{"compound": "Ni2PdO4", "space_group": "Cmmm", "system": "at 300 K", "method": "r2SCAN+U", "frequency at 50% cumulative lattice thermal conductivity for 100 nm grains [cm^-1]": 128, "frequency at 90% cumulative lattice thermal conductivity for 100 nm grains [cm^-1]": 324}
{"compound": "Cu2CdGeSe2S2", "space_group": "C2", "system": "at 300 K", "method": "r2SCAN", "frequency at 50% cumulative lattice thermal conductivity for 100 nm grains [cm^-1]": 37, "frequency at 90% cumulative lattice thermal conductivity for 100 nm grains [cm^-1]": 81}
{"compound": "monoclinic Cr2S3", "space_group": "P21/m, monoclinic", "system": "300 K", "method": "r2SCAN", "frequency at 50% cumulative lattice thermal conductivity for 100 nm grains [cm^-1]": 98, "frequency at 90% cumulative lattice thermal conductivity for 100 nm grains [cm^-1]": 187}
{"compound": "tetragonal CsGdTe4", "space_group": "P4/nbm, tetragonal", "system": "300 K", "method": "r2SCAN+rVV10", "frequency at 50% cumulative lattice thermal conductivity for 100 nm grains [cm^-1]": 35, "frequency at 90% cumulative lattice thermal conductivity for 100 nm grains [cm^-1]": 73}
{"compound": "Ca2BiCrO6", "space_group": "P21/m", "system": "at 600 K", "method": "r2SCAN+U", "frequency at 50% cumulative lattice thermal conductivity for 100 nm grains [cm^-1]": 67, "frequency at 90% cumulative lattice thermal conductivity for 100 nm grains [cm^-1]": 311}
{"compound": "LaGeSbO6", "space_group": "P312", "system": "at 600 K", "method": "r2SCAN", "frequency at 50% cumulative lattice thermal conductivity for 100 nm grains [cm^-1]": 81, "frequency at 90% cumulative lattice thermal conductivity for 100 nm grains [cm^-1]": 306}
{"compound": "kesterite-type Ag2GeSe4Zn", "system": "300 K", "method": "r2SCAN", "frequency at 50% cumulative lattice thermal conductivity for 100 nm grains [cm^-1]": 35, "frequency at 90% cumulative lattice thermal conductivity for 100 nm grains [cm^-1]": 97}
{"compound": "tetragonal LaN4PZn2", "space_group": "I-42m, tetragonal", "system": "300 K", "method": "r2SCAN", "frequency at 50% cumulative lattice thermal conductivity for 100 nm grains [cm^-1]": 86, "frequency at 90% cumulative lattice thermal conductivity for 100 nm grains [cm^-1]": 264}